Q: What does DFT-PBEsol give for Ti on Hf's site in a stack of monoclinic HfO2(001) between TiN(111) electrodes (2.8 Å from the electrode's outer plane at interface 1, at a site bonded to 6 O, 6.3×10¹³ per cm²) (remark: one site in one model; not checked against measurements)?
A: The formation energy at the electrode's Fermi level (against hcp Ti and hcp Hf) is 0.92 eV.